Calculated properties

SevenNet-l3i5 (machine-learned potential) gives ordered Ag2Sn0.75Ge0.25 [#1] an enthalpy of formation of 0.04 eV/atom.
LAK predicts that CaScAs [#129] has an enthalpy of formation of -0.97 eV/atom.
r²SCAN+rVV10 predicts that Ti3In [#59] (remark: doubtful: it includes the strain energy of another functional's geometry) has an enthalpy of formation of -0.20 eV/atom.
TPSS gives Ca3SeSi2C [#65] (remark: doubtful: it includes the strain energy of another functional's geometry) an enthalpy of formation of -0.56 eV/atom.
r²SCAN gives ordered Ge2.5Sn0.5N4 [#166] an enthalpy of formation of 0.03 eV/atom.
LDA predicts that ordered LaRu2Si1.5Ge0.5N [#38] (remark: doubtful: it includes the strain energy of another functional's geometry) has an enthalpy of formation of -0.87 eV/atom.
r²SCAN+rVV10 predicts that InGa3AlAs2Sb3 [Cm] has an enthalpy of formation of -0.27 eV/atom.
HSE gives Sn2Ge3C [#156] an enthalpy of formation of 0.46 eV/atom.
r²SCAN predicts that ordered Ag2TiSe0.5S0.5Te2 [#8] has an enthalpy of formation of -0.49 eV/atom.
r²SCAN predicts that Sc4RuIr3 [Im-3m] has an enthalpy of formation of -1.05 eV/atom.
GGA-PBEsol gives ZnHfN2 [#156] an enthalpy of formation of -1.06 eV/atom.
rSCAN gives TiAl3-type TaPt3 an enthalpy of formation of -0.75 eV/atom.
HSE predicts that MgSeO4 [#63] (remark: doubtful: it includes the strain energy of another functional's geometry) has an enthalpy of formation of -1.49 eV/atom. In experiments on MgSeO4 (phase not stated), the formation enthalpy is -968.51 kJ/mol (298 K).
r²SCAN predicts that SiGe [P63/mmc] has an enthalpy of formation of 0.47 eV/atom.
r²SCAN+SOC predicts that Y2InGe [#38] has an enthalpy of formation of -0.82 eV/atom.
r²SCAN predicts that ScAl4Sb4P [#82] has an enthalpy of formation of -0.37 eV/atom.
PET-OMAD-S (machine-learned potential) gives KLiTe [#129] an enthalpy of formation of -1.08 eV/atom.
r²SCAN gives ordered HfGe0.5Si0.5O4 [#35] an enthalpy of formation of -3.02 eV/atom.
LDA predicts that Zn2NiSi [#194] has an enthalpy of formation of -0.24 eV/atom.
LDA predicts that BaTiWO6 [#149] (remark: doubtful: it includes the strain energy of another functional's geometry) has an enthalpy of formation of -3.11 eV/atom.
r²SCAN predicts that Mg2LaSc3Zr2O2 [Fmmm] has an enthalpy of formation of -1.23 eV/atom.
HSE gives Sc2Si3 [#43] (remark: doubtful: it includes the strain energy of another functional's geometry) an enthalpy of formation of -0.63 eV/atom.
GGA-PBEsol gives CaPtN [#123] an enthalpy of formation of -0.77 eV/atom.
r²SCAN gives Pd2CuSn [#123] an enthalpy of formation of -0.36 eV/atom.
TM predicts that CuZn2Al [I-4m2] has an enthalpy of formation of -0.03 eV/atom.
LDA gives AgNbSe3 [Cmcm] (remark: doubtful: it includes the strain energy of another functional's geometry) an enthalpy of formation of -0.55 eV/atom.
GGA-PBEsol predicts that Ti3Co2Ga [P4/mmm] has an enthalpy of formation of -0.43 eV/atom.
rVV10 gives WHf3S8 [#187] an enthalpy of formation of -1.27 eV/atom.
LDA predicts that SrSnS2 [#26] (remark: doubtful: it includes the strain energy of another functional's geometry) has an enthalpy of formation of -1.40 eV/atom.
LDA gives InSnSb [#186] an enthalpy of formation of -0.01 eV/atom.
r²SCAN predicts that ordered Al0.5Ga0.5As0.5Sb0.5 [#160] has an enthalpy of formation of -0.32 eV/atom.
GGA-PBEsol predicts that TaSi4C3Ge2 [#8] has an enthalpy of formation of 0.22 eV/atom.